Within r2SCAN, Ag9Cu3Sn4 (Pm) (-4.5% biaxial strain in the (010) plane) is found to have a lattice constant a of 5.760 Å, a lattice constant b of 4.921 Å, a lattice constant c of 9.638 Å, a density of 9.947 g/cm³, a mean distance to the nearest neighbour of 2.743 Å and a shortest distance from Ag to its first shell of neighbours of 2.687 Å.

monoclinic Y2ZnMnO6 (C2/m) (spin-restricted) was studied in PBEsol, where its lattice constant a equals 9.169 Å, its lattice constant b equals 5.255 Å, its lattice constant c equals 5.361 Å, its density equals 6.052 g/cm³ and its mean distance to the nearest neighbour equals 1.957 Å.